First-principles data

WTe2 [R3m] | r2SCAN+D4 | shear modulus 27 GPa | Young's modulus 65 GPa; vs lab value: WTe2 (Pmn21): Young's modulus 149.1 GPa (monolayer)
tetragonal SnSi9 [I-4, #82] | r2SCAN+rVV10 | shear modulus 62 GPa | Young's modulus 151 GPa
monoclinic magnesium pyroarsenate [P21/c, #14] | r2SCAN | shear modulus 53 GPa | Young's modulus 135 GPa
hexagonal Hf4Zr2Sn3N4 [P-6m2, #187] | r2SCAN | shear modulus 83 GPa | Young's modulus 211 GPa
Li6Zn3N4 [P-3m1] | r2SCAN | shear modulus 64 GPa | Young's modulus 158 GPa
monoclinic Cu2FeGaO4 [P2/m, #10] | r2SCAN | shear modulus 57 GPa | Young's modulus 153 GPa
MgInBO4 warwickite | r2SCAN | shear modulus 96 GPa | Young's modulus 244 GPa
Na2S [Pnma] | r2SCAN | shear modulus 14 GPa | Young's modulus 37 GPa
tetragonal MgBeSi2As4 [I-4, #82] | r2SCAN | shear modulus 44 GPa | Young's modulus 109 GPa
monoclinic Ta5C3N [Cm, #8] | r2SCAN | shear modulus 187 GPa | Young's modulus 466 GPa
Co3ZnGe4 [R-3m] | r2SCAN | shear modulus 48 GPa | Young's modulus 129 GPa
rhombohedral Ni4In2RhSbO12 [R3, #146] | r2SCAN+U | shear modulus 70 GPa | Young's modulus 186 GPa
hexagonal ScFe4Zn [P63mc, #186] | r2SCAN | shear modulus 63 GPa | Young's modulus 162 GPa
RuRhZn6 [Fm-3m] | r2SCAN | shear modulus 59 GPa | Young's modulus 158 GPa
monoclinic Pt2GaGe [P21/c, #14] | r2SCAN | shear modulus 62 GPa | Young's modulus 166 GPa
tetragonal SnGe2Si [I-42d, #122] | r2SCAN | shear modulus 49 GPa | Young's modulus 118 GPa